Computed values

| Compound | Theory | Minimum energy separation to the next conduction band for states near the CBM [eV] | Electron effective mass in the lightest direction [m₀] | Maximum directional electron effective mass [m₀] | Splitting between the spin-up and spin-down conduction band minima [eV] | Energy separation to the next conduction band at the CBM [eV] | Minimum splitting between the top two valence bands near the VBM [eV] |
|---|---|---|---|---|---|---|---|
| orthorhombic neodymium orthochromite | r²SCAN+U+rVV10 | 0.00 | 0.85 | 1.35 | 0.00 | 0.04 | 0.00 |